At the SOGGA level, Sc4Pd2HgIn (space group C2/m) shows a D(E) averaged from about 0.4 eV below to about 0.4 eV above E$_F$ of 0.844 states/eV per atom.